formula  space group  case  theory  remark  result
Pd<sub>2</sub>SnS<sub>12</sub>  P-1, no. 2  -  derived from the RPA on formation and cohesion (on r2SCAN's orbitals)  -  E<sub>form</sub>(RPA) normalised by the number of S atoms -0.20 eV
Ta<sub>3</sub>Mo<sub>12</sub>Co  Pm-3m, no. 221  -  r2SCAN  -  E<sub>f</sub> -0.02 eV atom⁻¹
Mn3FeAl11  P1  -  r2SCAN  -  G-modulus 88 GPa; Young's modulus 207 GPa
PtSi<sub>2</sub>O<sub>6</sub>  P-1, no. 2  -  r2SCAN  -  density 5.06 g/cm3; ΔE vs. competing phases 99 meV/atom; cohesive energy E<sub>c</sub> 5.69 eV atom⁻¹
K<sub>3</sub>Mn<sub>5</sub>Al<sub>2</sub>TiO<sub>16</sub>  P-1, no. 2  -  HSE06  -  calculated direct gap E<sub>g</sub>^dir 2.08 eV
Ag<sub>2</sub>BeSnSe<sub>4</sub>  I-4, no. 82  -  r2SCAN+rVV10  -  K<sub>0</sub> 59 GPa
YCuNiS<sub>4</sub>  Fmmm, no. 69  -  r2SCAN+rVV10  the magnetic order is undecided  total magnetic moment per atom 0.12 Bohr magnetons per atom
Ba2WO3N  Immm  -  r2SCAN  -  maximum atomic magnetic moment μ<sub>max</sub> 0.31 μ_B; magnetisation μ<sub>0M</sub> 0.00 T; magnitude of the spin polarisation of the Fermi-level density of states 0.00 %; energy gain of the FM state over the most stable alternative spin configuration -7 meV per magnetic atom
CaYCo2N2  P-4m2  double counting: fixed, bands: pbesol, kelvin: 600  PBEsol+DMFT at 600 K with a fixed double counting, paramagnetic  -  calculated paramagnetic-phase band gap from dynamical mean-field theory 0.0 eV; DMFT mass renormalization 2.91; DMFT Sommerfeld coefficient C<sub>el</sub>/T per formula unit 55.0 mJ/(mol K²); maximum persistent local moment μ<sub>loc</sub> (one Cartesian component, paramagnetic DMFT) 1.02 μ_B; largest equal-time local moment along one axis in DMFT 1.64 μ_B
CaMg<sub>5</sub>Bi<sub>3</sub>  P6<sub>3</sub>/mmc, no. 194  -  r2SCAN  -  total magnetic moment per atom 0.00 Bohr magnetons per atom
LiSi<sub>2</sub>N<sub>3</sub>  P6<sub>1</sub>, no. 169  -  G₀W₀@r2SCAN  -  calculated min. direct gap (G0W0, incl. SOC) 6.48 eV; calculated difference between the direct and fundamental band gaps (G0W0+SOC) 0.00 eV
BaBe<sub>2</sub>(BO<sub>3</sub>)F<sub>3</sub>  P6<sub>3</sub>22, no. 182  -  HSE06  -  calculated VBM–CBM gap 8.06 eV